First-principles data

SevenNet-l3i5 (machine-learned potential) gives the (100) facet of lead titanium oxide (PbTi2O5) (space group Pmmn) (5.6 Å film) a surface formation energy of 0.7 J/m2. r2SCAN predicts that the (100) surface of V3Co7 (space group C2/m) (18.6 Å film) (remark: doubtful: the cells may be in different spin or electronic states, so their differences needn't come from the stated change) has a surface formation energy of 3.0 J/m2. r²SCAN+SOC predicts that the (10-10) facet of hafnium gallium nitride (Hf2GaN) (space group P63/mmc) (11.0 Å film) (remark: doubtful: it includes the strain energy of another functional's geometry) has a surface formation energy of 2.5 J/m2. r²SCAN+rVV10 predicts that the (110) facet of magnesium ruthenium cobalt germanide (MgRuCoGe) (space group F-43m) (10.4 Å film) has a surface formation energy of 2.0 J/m2. HSE06 gives the (10-10) facet of PdAg3 intermetallic (space group P63/mmc) (9.8 Å film) (remark: doubtful: it includes the strain energy of another functional's geometry) a surface formation energy of 0.9 J/m2. PBEsol gives the (110) facet of nickel molybdenum oxide (NiMoO4) (space group Cmcm) (14.1 Å film) a surface formation energy of 2.1 J/m2. PBEsol gives the (10-11) facet of Pd2AuBi4 intermetallic (space group R-3m) (7.8 Å film) a surface formation energy of 0.6 J/m2. HSE06 gives the (10-10) facet of LaIr intermetallic (space group P63/mmc) (15.4 Å film) (remark: doubtful: it includes the strain energy of another functional's geometry) a surface formation energy of 1.0 J/m2.